K4NaCuSb2 in R-3m; DFT-PBEsol (remark: doubtful: the cell and its end members may not have kept one structure); E_mix (ref. K₅CuSb₂ and Na₅CuSb₂, both R-3m) 36.06 meV atom⁻¹